Computed values

[LAK ΔSCF on r²SCAN geometries] amorphous gallium-zinc oxide (2:1 Ga:Zn), Ga atom (neighbours O at 1.83, 1.84 and 1.88 Å; H at 1.56 Å; nearest metal Ga at 2.96 Å; 1.56 Å from the defect) at interstitial H (charge -1; as H on metal; nearest metals Ga at 1.6 Å, Ga at 2.1 Å, Ga at 2.9 Å, Zn at 3.1 Å and Zn at 3.2 Å) (remark: not checked against measurements; a learned potential made the glass; usually not the lowest form at this charge; includes a lasting rearrangement of the glass; without the cell's charged background, about 0.2 eV higher per unit of positive charge): core-level Ga 2p binding-energy shift (relative to its element's mean in the defect-free film) = -0.44 eV
[optB88-vdW//r²SCAN+rVV10] OH-covered wurtzite CoO(0001) (5.7 bridging OH/nm²) as a model for the native oxide on Co, reaction O-H* + Ru(tmm)(CO)3 → O-Ru(CO)3(tmm·H)* (Ru(tmm)(CO)3 = tricarbonyl(trimethylenemethane)ruthenium), 1.40 nm² supercell (remark: r2SCAN+rVV10 missed its lab check on barriers; the saddle may be that of another motion; this method nearly closes the oxide's gap): activation barrier (from the adsorbed state) = 0.82 eV, transition-state energy (relative to the separated reactants) = 0.16 eV
[DD-PBE0 on HSE06 geometries] beta-Ga2O3 (C2/m), Cu on Ga's site, charge -1, spin 1/2, on the Ga site with 6 O at a mean 2.00 Å, about C1 symmetry, nucleus: O with 3 Ga at 1.84 to 2.02 Å and 1 Cu at 2.21 Å, 2.21 Å from the atom with the most spin: isotropic ¹⁷O hyperfine coupling a = -11.1 MHz, axial ¹⁷O hyperfine coupling b (A∥ = a + 2b) = -4.08 MHz, net spin on the atom (in its Voronoi cell) = 0.018 electrons
[r²SCAN+rVV10 on rev-vdW-DF2 geometries] bare (001)-oriented monoclinic WO3 surface, ordered monolayer of the thiol C11H24S (R-SH → RS* + H*, R = undecyl, H* on a surface anion), surface density 3.69 molecules per nm², 2 in each cell (remark: this kind of calculation missed its lab check; such changes were mostly too negative; protons moved, so the layer isn't quite the equation's product): change in work function on coating (the step in the vacuum level, with no band bending) = -1.92 eV
[optB88-vdW//r²SCAN+rVV10] non-crystalline HfO2 with 6.7 surface OH groups per square nanometer, reaction O-H* + Hf(OtBu)4 → O-Hf(OtBu)3* + tBuOH (Hf(OtBu)4 = tetrakis(tert-butoxo)hafnium) at a full inhibitor layer of acetic acid (bound by AcOH + OH* → C2H3O2* + H2O; 6.7 per nm²), less one molecule per cell,, 1.19 nm² supercell (remark: not checked against measurements; a higher saddle may lie on the way; a surface atom is drawn up, over an unknown barrier; an unconfirmed saddle; crowded by its periodic images; one patch of a glass that a learned potential made): activation barrier (from the adsorbed state) = 1.21 eV
[ωB97M-V//ωB97X-D3(BJ)] gaseous Cu(SMe2), name: (dimethyl sulfide)copper (remark: not checked against measurements): adiabatic ionization energy = 5.53 eV
[transition-state theory on rev-vdW-DF2//r²SCAN+rVV10] amorphous SiO2 with 4.1 OH per nm², Hf(NO3)4 adsorbed on a full inhibitor layer of bis(dimethylamino)dimethylsilane (bound by SiMe2(NMe2)2 + H* → SiC4H12N* + C2H7N; 2.1 per nm²), less one molecule per cell,, 1.45 nm² cell (remark: not checked against measurements; one patch of a glass that a learned potential made; the reference layer relaxed to a lower form; the slab has a lower form; with estimated vibrations): Arrhenius activation energy of molecular desorption (250 °C) = 0.53 eV, log10 of the rate constant of molecular desorption in s⁻¹ (150 °C) = 11.3, log10 of the rate constant of molecular desorption in s⁻¹ (250 °C) = 12.5
[RPBE on rescaled r²SCAN geometries] Cu (Fm-3m), N–vacancy complex, nitrogen uptake from gaseous N2 at a site bordered by 5 Cu, counting the cost of creating the vacancy (remark: not checked against measurements): solution energy (without zero-point energy) = 3.01 eV, solution energy (with zero-point energy from r2SCAN) = 3.03 eV
[HSE06-D3(BJ)//r²SCAN+rVV10] Si(111) terminated with one H per outermost Si atom, etch step (*Si)3SiH + MeOH(g) → (*Si)3Si(OCH3) + H2(g) (MeOH replacing H), 1.15 nm² surface cell (remark: not checked against measurements): adsorption energy before reaction (negative if bound) = -0.19 eV, reaction energy (from the separated reactants to the separated products) = -0.59 eV, reaction energy (from the separated reactants to the adsorbed products, before desorption) = -0.66 eV, desorption energy of the gaseous product = 0.07 eV
[LAK ΔSCF on r²SCAN geometries] amorphous indium-gallium oxide (1:1 In:Ga), metal atom (of those within 4 Å) whose 1s level changes most at an O vacancy (charge +2) (remark: not checked against measurements; a learned potential made the glass; some sites include a lasting rearrangement of the glass): scatter (1σ) of the core-level Ga 2p binding-energy shift (over 6 sites where that is Ga) = 0.50 eV, scatter (1σ) of the core-level In 3d binding-energy shift (over 10 sites where that is In) = 0.53 eV
[r²SCAN+rVV10] one indium atom on an unsupported, defect-free hexagonal bilayer of SiO2 (remark: not checked against measurements): barrier to pass through the sheet from where it lands = 1.29 eV
[DFT (r2SCAN)] amorphous In-Ga-Zn oxide (In:Ga:Zn = 3:1:2), In atom (bonded to 5 O; 3.52 Å from the defect) at interstitial H (charge +1; as a hydroxyl; nearest metals In at 2.6 Å, In at 2.6 Å, In at 2.7 Å, Ga at 2.8 Å and Ga at 2.9 Å) (remark: such values missed their lab check, which had only other elements; a learned potential made the glass): quadrupole coupling C_Q of ¹¹⁵In = 340 MHz, field-gradient asymmetry η = 0.49
[HSE06 on r²SCAN geometries] non-crystalline In–Ga–Zn oxide with [In]:[Ga]:[Zn] = 3:1:1, Ga atom (bonded to 4 O; 3.75 Å from the defect) at an O vacancy holding two H (charge +2; as one H on metal and a hydroxyl; the missing O was bonded to 3 In and 1 Ga; nearest metals Ga at 1.7 Å, In at 2.3 Å, In at 2.6 Å, In at 2.9 Å and In at 3.3 Å) (remark: such values missed their lab check; a learned potential made the glass): quadrupole coupling C_Q of ⁷¹Ga = 15.2 MHz
[DFT (r2SCAN)] interstitial hydrogen in low-density amorphous InGaZnO4 (5.53 g/cm³), S5 (168-atom structural model) (remark: a learned potential made the glass; not checked against measurements): mean energy over all O sites, relative to the most stable form found (charge +1) = 1.07 eV, standard deviation of the energy over all O sites (charge +1) = 0.41 eV
[r²SCAN-D4//ωB97X-D3(BJ)] I⁺ fragment ion production via e⁻ + CoOI → CoO + I⁺ + 2e⁻ in the gas phase (remark: not checked against measurements; includes a large, rough spin-orbit shift): thermochemical threshold energy at 0 K = 13.41 eV
[DD-r²SCAN] beta-Si3N4, vacancy-mediated oxygen diffusion on the nitrogen sublattice, path: the lowest for long-range travel along one line, charge +2 (remark: a rival form or path lies close; the pair may not be bound; not checked against measurements): migration volume (positive if pressure raises the barrier) = 2.3 Å³, slope of the migration barrier with tensile biaxial strain in the (001) plane = 119 meV/%, slope of the migration barrier with tensile strain under uniaxial stress along [100] (minimum over orientations) = -16 meV/%, slope of the migration barrier with tensile strain under uniaxial stress along [100] (maximum over orientations) = 125 meV/%